Calculated properties

ZrWSi [Pnma]
functional: PET-OMat-S (machine-learned potential)
lowest optical phonon at the zone centre (negative if imaginary): 109.6 cm⁻¹

tetragonal FeCo₄Ge₃ [P4/mmm]
functional: MACE-MPA-0 (machine-learned potential)
lowest optical phonon at the zone centre (negative if imaginary): 65.16 cm⁻¹

Sc2In2Ga3N7 [R3m]
functional: PET-OMat-S (machine-learned potential)
lowest optical phonon at the zone centre (negative if imaginary): -101.7 cm⁻¹

monoclinic strontium triarsenide (SrAs₃) [C2/m], on the lattice of SrP3
functional: DFT (PBEsol)
lowest optical phonon at the zone centre (negative if imaginary): 50.33 cm⁻¹